DFT results

Na_i in a-SiCN:H ([H] = 39 at.%), charge 0, mean over cells by r²SCAN (remark: the glass is a bond-switching model; charge or spin leaves the guest in some cells) => Bader charge of Na at the migration saddle point 0.70 e, net spin moment at the transition state of migration 1 Bohr magnetons, nearest-neighbour distance of Na at the migration saddle point 2.21 Å, distortion energy of the amorphous matrix at the saddle point for migration 1.25 eV